First-principles data

formula, system, theory, remark, "effective formation energy (against the bulk, stoichiometric crystal at 300 °C) [eV]"
Al vacancy on Zr-terminated P6/mmm Zr4Al3(10-10), "ideal cut, lowest-energy termination", RPBE, not checked against measurements; its lowest form is Zr vacancy plus Zr on Al's site; uses lower magnetic states in which it wasn't relaxed, 0.78
"Zr3Al(111) surface Zr vacancy (L12, Al/Zr-terminated)", ideal cut, PBEsol, not checked against measurements, 0.91